Simulation summary

Q: What does LDA give for Sc6In4GaSn (I4/mmm) (remark: doubtful: it includes the strain energy of another functional's geometry)?
A: The formation energy is -0.6 eV/atom.